Compound	Space group	Theory	Remark	E_f [eV atom⁻¹]	lab value
HfZrTi2O8	C222	DFT-PBE	-	-3.22	-
Ni2GeSi	P21	DFT-r2SCAN	doubtful: it includes the strain energy of another functional's geometry	-0.20	-
GaAl6P7	No. 160	DFT (LDA)	doubtful: it includes the strain energy of another functional's geometry	-0.58	-
AgBr	F-43m	r2SCAN+D3(BJ)+SOC	-	-0.50	AgBr (Fm-3m): formation enthalpy = -99.5 kJ/mol, or -0.516 eV/atom (298 K)
NiCo2CuAl2	No. 115	SevenNet-0 (machine-learned potential)	-	0.07	-
CsNaF2	R-3m	DFT-PBE	-	-2.55	-
Ga5AlSb6	No. 8	PET-OMat-S (machine-learned potential)	-	-0.14	-
CoAl	No. 8	DFT-PBEsol	-	-0.35	CoAl (Pm-3m): formation enthalpy = -26.4 kcal/mol (298 K)
Li2TaAsO6	R-3	revTPSS	-	-2.07	-
TiSiC2	No. 156	PET-OMat-S (machine-learned potential)	-	-0.14	-
BaLaAuSi3	No. 38	rSCAN	doubtful: it includes the strain energy of another functional's geometry	-0.65	-
CsKWF6	No. 216	PW91	doubtful: it includes the strain energy of another functional's geometry	-2.53	-